Simulation summary

At the scalar-relativistic r²SCAN level, an isolated pair of neutral Ag and Cs atoms (lowest electronic state found, spin-unrestricted) (remark: spin-contaminated, so the true ground state's may differ) shows a net number of unpaired spins (0.6 Å apart) of 2.

According to r²SCAN+rVV10, a surface Si atom (bonded to 3 Ge, and to Si of the adsorbate; 0.1 Å above the adsorbate-free surface's top heavy atom) beside the adsorbed product of the step Si-H* + SiMe3(NMe2) → Si-SiMe3* + HNMe2 on Si0.5Ge0.5(100)-(2×1):H with one H per dimer atom (areal coverage of 0.82 per square nanometer) (remark: one random arrangement of the alloy; the product may have lower forms) has a shortest bond length Si-Ge of 2.40 Å, a longest bond length Si-Ge of 2.45 Å and a bond length Si-Si (to the adsorbate) of 2.36 Å.